Calculated properties

We ran optB86b-vdW on a bilayer of GaSe-type Ga2SeTe (Se-Ga-Ga-Te from the bottom) on GaSe-type Ga2SeTe (Te-Ga-Ga-Se from the bottom) in AbbA CbbC stacking (sites lettered from the bottom, anions in capitals) (remark: not checked against measurements; sensitive to the choice of valence shells) and found that its energy relative to AbbA BaaB stacking is -13.35 meV per unit cell and its interlayer spacing between the facing atomic planes is 3.044 Å.